Calculated properties

| crystal | space group | case | method | remark | common logarithm of the vacancy content per matrix atom that puts half of the I in I–vacancy complexes at 100 °C | common logarithm of the vacancy content per matrix atom that puts half of the I in I–vacancy complexes at 400 °C | common logarithm of the vacancy content per matrix atom that puts half of the I in I–vacancy complexes at 800 °C |
|---|---|---|---|---|---|---|---|
| cubic tantalum(IV) carbide | Fm$\bar{3}$m, No. 225 | iodine trapped by the carbon vacancy | PBEsol on rescaled r2SCAN geometries | not checked against measurements; the small cell strains the interstitial, raising its energy; the small cell strains the trapped impurity, raising its energy | -71.5 | -39.3 | -24.3 |
| TaN | P-62m | I trapped at a vacancy of Ta, the lowest of the inequivalent Ta sites | PBEsol on rescaled r2SCAN geometries | not checked against measurements; the small cell strains the interstitial, raising its energy; includes the vacancy's move to another kind of site | -109.0 | -60.7 | -38.3 |